Formula & Space group & Case & Theory & Result \\
\hline
YAG (YAG) & - & aluminum-site rhenium, lattice site of multiplicity 16 and Wyckoff letter a, bonded to 6 O, bond lengths averaging 1.92 Å & r2SCAN & nearest-neighbour Re–O distance, charge state +4 1.88 Å; off-centre displacement of the Re atom at charge +4 0.00 Å; nearest-neighbour Re–O distance, charge state +3 1.92 Å; off-centre displacement of the Re atom at charge +3 0.00 Å; nearest-neighbour Re–O distance, charge state +2 1.94 Å; off-centre displacement of the Re atom at charge +2 0.00 Å \\
ordered Hf$_{0.5}$Zr$_{0.5}$O$_{2}$ & #2 & zirconium-site rhenium, ordered phase of the alloy & HSE06 & nearest-neighbour Re–O distance, charge state +3 1.80 Å; off-centre displacement of the Re atom at charge +3 0.04 Å; nearest-neighbour Re–O distance, charge state +2 1.85 Å; off-centre displacement of the Re atom at charge +2 0.04 Å; nearest-neighbour Re–O distance, charge state +1 1.95 Å; off-centre displacement of the Re atom at charge +1 0.05 Å \\